First-principles data

1. AlB2-type HfB2 (P6/mmm): MS2 (remark: doubtful: it includes the strain energy of another functional's geometry) formation energy per atom -1.0 eV/atom [measured: formation enthalpy = -329 kJ/mol (298 K)]
2. Fe2RuRhPt2 (P4mm), 1 + 1 superlattice: r2SCAN meta-GGA (remark: not the ground state; doubtful) atomic volume 14 Å³ per atom